DFT results

initially bare Si(100), with buckled dimers (p(2×2)), then modified (added HF: 1.7 per nm²), recoil ejection of F from the surface, kick along the outward normal to the F atom, which has 1 F-Si bond to the surface and is outermost, 1.18 nm² cell at 0 K; DFT (r2SCAN) (remark: this method missed its lab check on differences between elements' cohesive energies); frozen-atom removal energy (to take neutral F far away with every atom frozen): 5.80 eV